formula; symmetry; system; theory; remark; result
Mg2Bi; P6/mmm; -; GGA-PBEsol; without LO-TO splitting; ω_max(Γ) 253 cm-1
TaVO4; Cmc21, orthorhombic; -; PBE+U; doubtful; effective mass of electrons 2.30 m_0
S; P3221, trigonal; -; r²SCAN; doubtful: it relaxed to a cell whose proportions differ from the given one's by over 8%; effective mass of electrons 1.51 m_0
NbW3S4Te4; P3m1, trigonal; biaxially strained by +2.4% in the (0001) plane; PBE+D3(BJ); doubtful; electronic DOS in a window of about ±0.4 eV centered on the Fermi energy 0.241 states/eV per atom
Cr3Ta2CN4; Amm2, orthorhombic; fixed Ta2Nb3CN4 cell; revPBE; -; total magnetic moment per atom 0.18 μ_B/atom
VLiF4; I41/a, tetragonal; ferromagnetic (001) planes stacked antiferromagnetically; GGA-PBEsol; -; max. atomic spin moment ms 1.549 Bohr magnetons
Bi2Te3; -; two-dimensional (2D) nanosheet, biaxial strain ε∥ = -0.5%; MS2; -; IP 5.44 eV
ZrGeSiN4; Cm, monoclinic; -; r²SCAN; doubtful; direction-averaged hole mass mh (harmonic mean) 0.614 m_0
SnBaCs2Br2Cl4; I4/mmm, tetragonal; -; PET-MAD-S 1.6 (machine-learned potential); -; ΔEf -2.05 eV/atom
Mo2S3Te; P3m1, trigonal; -; rev-vdW-DF2; -; ΔEf -0.79 eV/atom
RuNb3O8; R-3; -; SevenNet-0 (machine-learned potential); -; ΔEf -2.05 eV/atom
Pb6SeS2Te3; P31m, trigonal; -; PBE+rVV10L; -; average volume per atom 38.9 Å³ per atom
ZnCdSe2; P3m1, trigonal; uniaxially strained by +1% along [0001]; GGA-PBEsol; -; "cell length a 4.111 angstrom; c lattice constant 6.906 angstrom; mass density 5.515 g/cc; avg. NN distance rNN 2.497 angstrom; shortest Se–neighbor distance in the first coordination shell 2.446 angstrom; maximum distance from Se to its first-shell neighbors 2.634 angstrom"
CuIn2; Fm-3m; -; GGA-PBEsol; -; softest optical mode frequency at q = 0 (negative if unstable) 124.7 cm-1
Al2InScS6; R3, rhombohedral; -; GGA-PBEsol; -; ΔEf -1.15 eV/atom
Ni2CoHfSi4; Pm, monoclinic; -; MACE-MPA-0 (machine-learned potential); -; average volume per atom 13.2 Å³ per atom